## ZrSiO<sub>4</sub> (No. 141), nitrogen–aluminum complex (N<sub>O</sub>–Al<sub>Si</sub>)
hybrid DFT (HSE06) results
E<sub>bind</sub> (positive means attraction) for E<sub>F</sub> at midgap: -0.88 eV
E<sub>bind</sub> (positive means attraction) for Fermi level at the host's own trapped electron's level: -0.88 eV
E<sub>bind</sub> (positive means attraction) for neutral defects: 1.20 eV

## Ba2HfTe2S2 (I4/mmm), (100) surface, ending in Ba2HfTe2S2 over Ba2HfTe2S2
r2SCAN+rVV10 results
out-of-plane displacement of outer tellurium atoms (positive away from the slab centre): 0.10 Å
out-of-plane displacement of outer barium atoms (positive away from the slab centre): -0.28 Å
out-of-plane displacement of outer hafnium atoms (positive away from the slab centre): -0.14 Å
out-of-plane displacement of outer sulfur atoms (positive away from the slab centre): 0.07 Å

## DyRh₂Si₂ (I4/mmm), neutral missing rhodium atom, rhodium-rich environment
DFT (r2SCAN) results
formation energy before relaxation: 3.09 eV
change in total magnetic moment excluding 4f moments: 0.0 Bohr magnetons

## Ag2BeSnS4 (I-4), Sb on Sn's site
r2SCAN with HSE06 band edges results
E(1+/0) - E<sub>VBM</sub>: 1.19 eV
E<sub>CBM</sub> - E(1+/0): 0.89 eV
E(0/1-) - E<sub>VBM</sub>: 1.62 eV
E<sub>CBM</sub> - E(0/1-): 0.45 eV

## C<sub>9</sub>H<sub>6</sub>CrO<sub>3</sub> (No. 11), chromium vacancy, in equilibrium with the host's decomposition products
r2SCAN+rVV10 with HSE06 band edges results
defect formation energy at mid-gap: 1.29 eV

## KCu<sub>2</sub>NbSe<sub>4</sub> (No. 40), tungsten atom occupying a niobium lattice site
r2SCAN+rVV10 with HSE06 band edges results
E(1+/0) - E<sub>VBM</sub>: 1.36 eV
E<sub>CBM</sub> - E(1+/0): 0.85 eV

## Zr<sub>3</sub>TiO<sub>8</sub> (No. 121), nitrogen atom occupying an oxygen lattice site, Wyck. 8i, x/a = 0.22, y/b = 0.22, z/c = 0.41
r2SCAN with HSE06 band edges results
spectral width of the emission at T = 300 K (e⁻ capture, initial q = 0): 0.68 eV

## C<sub>16</sub>H<sub>12</sub>N<sub>2</sub>O<sub>8</sub> (No. 2), sulfur atom occupying an oxygen lattice site, Wyck. 2i, x/a = 0.25, y/b = 0.5, z/c = 0.7
r2SCAN+rVV10 with HSE06 band edges results
unpaired electron count at charge +1: 1
unpaired electron count at charge 0: 0.00

## 2H-SiC (P63mc), As on Si's site, in the growth that favours it most
r2SCAN with HSE06 band edges results
remark: further charges may be stable
E<sub>form</sub> at the VBM (q = +1): 0.22 eV
E<sub>form</sub> at the VBM (q = 0): 3.34 eV

## YV<sub>0.25</sub>Co<sub>0.75</sub>O<sub>3</sub> (No. 62), chemically disordered alloy
hybrid DFT (HSE06) results
calculated band gap E<sub>g</sub>: 1.60 eV

## EuAgP (No. 194)
DFT (r2SCAN) results
NN Ag–P separation: 2.53 Å
NN Eu–Ag separation: 3.22 Å

## Ga<sub>2</sub>V<sub>2</sub>O<sub>7</sub> (10-1) (No. 15), terminated by 2 O over V (out of GaV), Ga (out of GaV) and O
r2SCAN+U results
average surface stress (f<sub>xx</sub> + f<sub>yy</sub>)/2 (positive in tension): 0.3 N/m

## anatase (TiO<sub>2</sub>), aluminum at an interstitial site
r2SCAN with HSE06 band edges results
remark: further charges may be stable
E(3+/2+) - E<sub>VBM</sub>: 3.60 eV
E<sub>CBM</sub> - E(3+/2+): 0.04 eV
E<sub>CBM</sub> - E(2+/1+): 0.02 eV
E<sub>CBM</sub> - E(1+/0): 0.00 eV

## In<sub>6</sub>TeO<sub>12</sub> (No. 148)
DFT (r2SCAN) results
calculated smallest same-k valence-to-conduction gap with SOC: 1.92 eV

## Sr<sub>2</sub>MnGe<sub>2</sub>O<sub>7</sub> (110) (No. 113), terminated by GeO over 2 O, from the bulk band edges
r2SCAN+U results
E<sub>vac</sub> − E<sub>CBM</sub>: 2.52 eV

## Ca<sub>3</sub>CrN<sub>3</sub> (001) (No. 63), terminated by Ca<sub>3</sub>CrN<sub>3</sub> over Ca<sub>3</sub>CrN<sub>3</sub>
DFT (r2SCAN) results
magnetization integrated within the sphere around each topmost Cr atom: 0.05 Bohr magnetons